crystal, symmetry, theory, energy separation between the two highest valence bands [eV]
BaBr6NaY, P-31c, r2SCAN+rVV10, 0.00
Er2O2Se, P-3m1, DFT-r2SCAN, 0.00
C2H6Cl3O2Ta, P-1, r2SCAN+rVV10, 0.01
C13H14ClNO2S2, P21, r2SCAN+rVV10, 0.00
LiO8Pa2Ta, Cmmm, DFT-r2SCAN, 0.27
CdAu2I4, I-4, r2SCAN+rVV10, 0.00
CEr2F2, P-3m1, DFT-r2SCAN, 0.00
C14H12N2O2, P21/c, r2SCAN+rVV10, 0.00
Br6Cs2NaTl, Fm-3m, r2SCAN+rVV10, 0.00
Bi2LaO7Ta, Imma, DFT-r2SCAN, 0.25
Cs3KAu4, Pmmm, DFT-r2SCAN, 0.94
Al2Br8CsIn, R-3, r2SCAN+rVV10, 0.86
Br4CsNaZn, P21/m, r2SCAN+rVV10, 0.10
Bi2Cs2InLi, Ibam, r2SCAN+rVV10, 0.08
C10Cs, Im-3, DFT-r2SCAN, 0.00
Ag2CaSiTe4, I-42m, r2SCAN+rVV10, 0.39